First-principles data

MnAg2Au6 (C2/m); DFT-r2SCAN; m(Mn): 4.32 μ_B
Ta4W3Cr (P4/mmm); DFT-r2SCAN; V/N: 16.4 A^3/atom
Tl3CeY2Se6 (C2/m); r2SCAN+rVV10; V/N: 29.4 A^3/atom
USnSe4 (C2/m); r2SCAN+rVV10; N(E_F) with SOC: 0.32 per eV per atom
MgAg4Zn4 (I4/mmm); DFT-r2SCAN; shear modulus of elasticity: 24.4 GPa; tensile modulus: 67.3 GPa; Poisson ratio (ν): 0.38; D_calc: 8.30 g/cm³; bulk modulus (K): 93.3 GPa; A^U: 5.2
Tm6SeO12 (R-3); DFT-r2SCAN; electron effective mass: 1.00 m0
K2NiF4-type Pr2NiO4; r2SCAN+U; praseodymium 5d occupation number per atom: 1.3; normalized first moment of the occupied Pr 5d projected density of states about the VBM: -3.70 eV; nickel 3d occupation number per atom: 8.2; normalized first moment of the occupied Ni 3d projected density of states about the VBM: -2.90 eV; oxygen 2p occupation number per atom: 5.0; normalized first moment of the occupied O 2p projected density of states about the VBM: -3.25 eV
SrNbO3 (Imma); DFT-r2SCAN; Im ε_inter at ħω = 0.5 eV: 0.97; Im ε_inter at ħω = 0.75 eV: 0.31; Im ε_inter at ħω = 1 eV: 0.21; Im ε_inter at ħω = 1.25 eV: 0.19; Im ε_inter at ħω = 1.5 eV: 0.17; Im ε_inter at ħω = 2 eV: 0.14